Simulation summary

Calculations on RuCoIrNiSi8 [P2/m] with vdW-DF-cx (remark: doubtful: it includes the strain energy of another functional's geometry) yield an energy relative to the composition-weighted average of RuCo2NiSi8 and RuIr2NiSi8 in their Cmmm forms of 7.793 meV atom⁻¹.